Formula & Space group & Theory & Wavenumber of the lowest-lying optical phonon at the Brillouin zone centre (negative if imaginary) [1/cm] \\
\hline
MgCd₂ZnTe₄ & P4̄2m & PBEsol & 34.38 \\